DFT results

r2SCAN gives an O atom (bonded to 3 In and 1 Ga at 1.99 to 2.19 Å) in non-crystalline InGaZnO4 (defect-free, quenched sample 6) (remark: such values missed their lab check; a learned potential made the glass) a NQCC C_Q for ¹⁷O of -2.51 MHz and an asymmetry ηQ of the quadrupole coupling tensor of 0.76.